* TaPd5Zn4 (P4/mmm), neutral Ta vacancy, 40-atom cell: DFT (PBEsol) density of states within about 0.4 eV of the Fermi level 0.334 states/eV per atom